When the reaction Mn* + AlCl3(g) → [1 Al in Mn's place, with 1 Cl adsorbed]* + MnCl2(g) at a top Mn atom (originally bonded to 5 O) on MnO (100) surface, no adsorbates (1.35 nm² cell) is calculated with RPBE//r2SCAN+rVV10 (remark: not checked against measurements), the ΔE of the conversion reaction is -1.09 eV.